First-principles data

| compound | case | method | calculated gap of the thin slab with its surface states (before the step) [eV] | highest occupied level of the slab (before the step, relative to vacuum) [eV] | lowest unoccupied level of the slab (before the step, relative to vacuum) [eV] | calculated gap of the thin slab with its surface states (at the transition state) [eV] | calculated gap of the thin slab with its surface states (after the step, with any gaseous product gone) [eV] | highest occupied level of the slab (after the step, with any gaseous product gone, relative to vacuum) [eV] |
|---|---|---|---|---|---|---|---|---|
| (101) face of α-cristobalite (SiO2) bearing 4.9 single silanols (≡Si–OH) per square nanometre | reaction O-BCl2* + H2O2 → O-BCl(OOH)* + HCl (co-reactant's ligand exchange; following O-H* + BCl3 → O-BCl2* + HCl; the grafted B is bonded to one O of the surface), in-plane supercell area of 1.63 nm² | HSE06-D3(BJ)//r²SCAN+rVV10 | 7.48 | -8.95 | -1.47 | 6.62 | 6.78 | -8.36 |